DFT results

[r2SCAN meta-GGA] Ba3HfZr2O9 (No. 123): length of lattice vector a = 4.192 Å, length of lattice vector c = 12.58 Å, calculated density = 6.889 g/cm³, mean NN distance = 2.264 Å
[DFT (PBE)] Li6O2ClBr (No. 123), uniaxial strain ε = +1.2% along [001]: length of lattice vector a = 3.923 Å, length of lattice vector c = 7.970 Å, calculated density = 2.558 g/cm³, mean NN distance = 2.127 Å, shortest center-to-vertex distance in the Li coordination polyhedron = 1.951 Å, largest Li–ligand distance in the first coordination shell = 2.034 Å
[r2SCAN+D3(BJ)] gray selenium, -1% (0001) biaxial strain (remark: doubtful): length of lattice vector a = 4.273 Å; vs experiment: unstrained Se (trigonal A8, P3121): a = 4.364, c = 4.959 Å (298 K)
[DFT (PBEsol)] GeSi3 (Fmm2), -1.5% uniaxial strain along [001]: length of lattice vector a = 3.893 Å, length of lattice vector b = 9.523 Å, length of lattice vector c = 9.423 Å, calculated density = 2.983 g/cm³, mean NN distance = 2.362 Å, shortest center-to-vertex distance in the Ge coordination polyhedron = 2.381 Å